Task: estimate the HISS result for an O vacancy near the interface of orthorhombic HfO2(100) on amorphous SiO2 (depth 0.4 Å in o-HfO2 (from interface 2), 2-fold Hf-coordinated site) (remark: one site in one model; shallow levels aren't counted).
Answer: stable charge with the Fermi level at the VBM of orthorhombic HfO2 2 e and stable charge with the Fermi level at the CBM of orthorhombic HfO2 -2 e